First-principles data

We ran DFT-PBEsol on Li2Ag in P6/mmm (on the lattice of Li2Pt) and found that its resistivity times mean free path, ρλ (in the basal plane) is 9.111 10⁻¹⁶ Ω m² and its resistivity times mean free path, ρλ (along c) is 9.114 10⁻¹⁶ Ω m².

When nickel monoaluminide in R-3m is calculated with DFT-PBE, the resistivity times mean free path, ρλ (in the basal plane) is 7.651 10⁻¹⁶ Ω m² and the resistivity times mean free path, ρλ (along c) is 8.891 10⁻¹⁶ Ω m².

When α-zirconium (P = 8 GPa) is calculated with DFT-PBEsol, the resistivity times mean free path, ρλ (in the basal plane) is 12.66 10⁻¹⁶ Ω m² and the resistivity times mean free path, ρλ (along c) is 7.920 10⁻¹⁶ Ω m².

We ran DFT-PBEsol on ordered Hf0.5Ti0.5N in R3m and found that its resistivity times mean free path, ρλ (in the basal plane) is 12.88 10⁻¹⁶ Ω m² and its resistivity times mean free path, ρλ (along c) is 12.43 10⁻¹⁶ Ω m².

When HfC2 in P6/mmm is calculated with DFT-PBE, the resistivity times mean free path, ρλ (in the basal plane) is 6.509 10⁻¹⁶ Ω m² and the resistivity times mean free path, ρλ (along c) is 10.18 10⁻¹⁶ Ω m².

We ran LAK on γ-MoC in P-6m2 and found that its resistivity times mean free path, ρλ (in the basal plane) is 17.27 10⁻¹⁶ Ω m² and its resistivity times mean free path, ρλ (along c) is 22.46 10⁻¹⁶ Ω m².

When NiAs-type RhBi is calculated with DFT-PBE, the resistivity times mean free path, ρλ (in the basal plane) is 8.494 10⁻¹⁶ Ω m² and the resistivity times mean free path, ρλ (along c) is 11.00 10⁻¹⁶ Ω m².

We ran DFT-PBEsol on WHfC in P3m1 and found that its resistivity times mean free path, ρλ (in the basal plane) is 53.64 10⁻¹⁶ Ω m² and its resistivity times mean free path, ρλ (along c) is 47.08 10⁻¹⁶ Ω m².